Simulation summary

amorphous-phase InGaZnO4, H atom (neighbours Ga at 1.55 Å (which has 3 O); nearest O at 2.72 and 2.81 Å) at interstitial H (charge -1; as H on metal; nearest metals Ga at 1.6 Å, Zn at 2.9 Å, Ga at 3.2 Å, In at 3.2 Å and Ga at 3.3 Å)
functional: HSE06 on r2SCAN geometries
remark: such values missed their lab check, which had only other elements; a learned potential made the glass; usually not the lowest form at this charge
quadrupolar coupling C_Q(²H): 0.077 MHz
asymmetry ηQ of the quadrupole coupling tensor: 0.05